r2SCAN predicts that monoclinic Ba3RhZn3 intermetallic [No. 12] has a ρλ product along the least favorable axis of 48.4 ×10⁻¹⁶ Ω m².
r2SCAN gives tetragonal lanthanum manganese copper silicide (LaMnCuSi2) [No. 119] a ρλ product along the least favorable axis of 21.1 ×10⁻¹⁶ Ω m² and a spin polarization of the current of 48 %.
r2SCAN gives tetragonal YCu2GeSi [No. 107] a ρλ product along the least favorable axis of 17.9 ×10⁻¹⁶ Ω m².
r2SCAN predicts that tetragonal Ba2PdAu3In4 intermetallic [No. 115] has a ρλ product along the least favorable axis of 27.4 ×10⁻¹⁶ Ω m².
r2SCAN gives tetragonal Cu15AuZn4 intermetallic [No. 123] a ρλ product along the least favorable axis of 9.76 ×10⁻¹⁶ Ω m².
r2SCAN gives tetragonal barium silver tin antimonide (Ba2Ag4Sn3Sb) [No. 115] a ρλ product along the least favorable axis of 41.4 ×10⁻¹⁶ Ω m².
r2SCAN gives orthorhombic Ti3ZnAl intermetallic [No. 63] a ρλ product along the least favorable axis of 70.0 ×10⁻¹⁶ Ω m².
r2SCAN predicts that orthorhombic palladium bismuth antimonide (Pd6BiSb) [No. 51] has a ρλ product along the least favorable axis of 21.0 ×10⁻¹⁶ Ω m².